Simulation summary

| crystal | case | theory | remark | result |
|---|---|---|---|---|
| surface step CH2C(O)CHC(CH)O* + O* → CH2C(O)CHC(C)O* + OH* on the (111) face of molybdenum | - | optB88-vdW//rev-vdW-DF2 | the same calculation in rev-vdW-DF2 missed its lab check | transition-state energy relative to the separately adsorbed reactants 1.22 eV |
| surface reaction BF_ads + H_ads → HF_ads + B_ads on Rh(211) | - | RPBE//rev-vdW-DF2 | - | transition-state energy relative to the separately adsorbed reactants 1.89 eV |
| surface step CH3C(O)CH2O* + O* → CH2C(O)CH2O* + OH* on the (111) face of copper | - | rev-vdW-DF2 | this method missed its lab check | transition-state energy relative to the separately adsorbed reactants 0.34 eV |
| H2* + O* → OH* + H* over Ru(10-15) at an O precoverage of 8.9 per nm² | slab cell with a surface area of 1.35 nm² | RPBE//rev-vdW-DF2 | the layer rearranges into a higher form than its reference, and a lower one may exist; the search may have missed a lower arrangement of the layer | transition-state energy relative to the separately adsorbed reactants 0.44 eV; reverse E_a relative to isolated adsorbed products 1.45 eV; ΔΔE_TS (covered − clean, each vs. gas phase) 1.49 eV |
| Al(CH3)* + H* → Al* + CH4* on the Al-terminated Al3Ti(110) surface | - | rev-vdW-DF2 | this method missed its lab check; a lower path, on which other bonds change too, may exist | transition-state energy relative to the separately adsorbed reactants 1.83 eV |
| surface step CHC* + O* → C2* + OH* on the (111) face of iridium | - | RPBE//rev-vdW-DF2 | - | transition-state energy relative to the separately adsorbed reactants 1.64 eV |
| *TaCl5 + *AlCl2 → *TaCl4 + *AlCl3 on Al-terminated Al3Ta(110) | - | rev-vdW-DF2 | this method missed its lab check | transition-state energy relative to the separately adsorbed reactants 0.10 eV |
| surface step CHCHC(CHC)CHCH* + O* → CHCHC(CHC)CHC* + OH* on the (0001) face of cobalt | - | rev-vdW-DF2 | this method missed its lab check | transition-state energy relative to the separately adsorbed reactants 1.27 eV |
| surface step WCl5* + SiI3* → WCl4* + SiClI3* on the silicon-terminated (112) face of tetragonal WSi2 | - | RPBE//rev-vdW-DF2 | a much lower path may exist; a reactant or product has no intact minimum; further bonds break past the saddle | transition-state energy relative to the separately adsorbed reactants 1.47 eV |
| surface reaction NH2* + O* → NH* + OH* on the Si-terminated NbSi2(10-12) surface | - | rev-vdW-DF2 | this method missed its lab check; the surface itself rearranges; the barrier may be too low, as DFT didn't follow the whole path | transition-state energy relative to the separately adsorbed reactants 1.21 eV |
| the reaction Ni(acac)2* + H* → Ni(acac)* + Hacac* on Ni(111) | Hacac: acetylacetone (enol), acac: acetylacetonate | optB88-vdW//rev-vdW-DF2 | the same calculation in rev-vdW-DF2 missed its lab check; close to its periodic image, so may depend on the cell's size; the saddle is only one stage's, and another may be higher; DFT didn't follow the whole path | transition-state energy relative to the separately adsorbed reactants 1.09 eV |
| the reaction Ta(NH2)F* + H* → Ta(NH2)* + HF* on N-terminated ε-TaN(10-11) | - | rev-vdW-DF2 | this method missed its lab check; freeing the products takes more than this barrier; a much lower path may exist; a reactant or product has no intact minimum | transition-state energy relative to the separately adsorbed reactants 3.37 eV |